DFT results

Formula & Space group & Method & DOS near E_F (about ±0.4 eV) [states/eV per atom] \\
\hline
AgCu₂Al₂In₂ intermetallic & Amm2 & PBEsol & 0.364 \\